Formula & Symmetry & System & Theory & Volume change [%] \\
\hline
Hg₂SeTe & R3m & P = 6 GPa & DFT-PBEsol & -9.641 \\
Nb₅CN₄ & P6̄m2 & P = 12 GPa & DFT-PBEsol & -3.386 \\
Ga₂Ca & P6₃/mmc & P = 2 GPa & DFT-PBE & -3.840 \\
CsPbClBr2 & P4/mmm & at 0.5 GPa & DFT-PBE & -2.365 \\
Ni₂Ge & P6₃/mmc & P = 3 GPa & DFT-r2SCAN & -1.469 \\
wurtzite InAs & - & P = 2 GPa & DFT-PBE & -3.716 \\
TlGaSeTe & P4mm & at 6 GPa & DFT-PBEsol & -12.78 \\
InBN₂ & R3 & P = 2.5 GPa & r2SCAN+D3(BJ) & -3.060 \\
Ga₄B₂N₃P₃ & P3m1 & P = 6 GPa & rev-vdW-DF2 & -6.643 \\
FeCo9 & P-6m2 & at 6 GPa & DFT-PBE & -2.718 \\
Al₈C₃N₄ & R3̄m & P = 2.5 GPa & DFT-PBEsol & -1.361 \\
SnCo₂CaO₆ & R32 & P = 3 GPa & DFT-PBEsol & -1.477 \\